Computed values

compound	case	theory	mean C–Cu bond distance between adsorbate and surface [Å]	mean Bader charge summed over the atoms of a molecule's largest adsorbed fragment [e]	inhibitor-induced change in the dipole moment of the cell, relative to the uninhibited surface, positive if its positive end points away from the surface [e Å]
clean (111) facet of Cu	inhibitor layer of 1,3-dimethylimidazol-2-ylidene (bound by IMe → C5H7N2* + ½ H2), inhibitor coverage 0.7 nm⁻² (molecules), 1.48 nm² cell	r2SCAN+rVV10	1.96	-0.19	0.92